Calculated properties

Task: estimate the r2SCAN+rVV10 result for a surface Co atom (bonded to 9 Co, and to O of the adsorbate; 0.3 Å above the adsorbate-free surface's top heavy atom) beside intact adsorbed N2O on pristine Co(0001) (1.19 nm⁻² coverage) (remark: at best metastable, as a reacted form is lower).
Answer: d<sub>min</sub>(Co–Co) 2.43 angstrom, maximum bond distance r<sub>max</sub>(Co–Co) 2.64 angstrom and length of the Co-O bond to the adsorbed species 1.86 angstrom